{"compound": "chromium tantalum oxide CrTa₂O₈", "space_group": "Pnma", "method": "DFT (r2SCAN)", "magnetic moment per atom [μB per atom]": 0.00}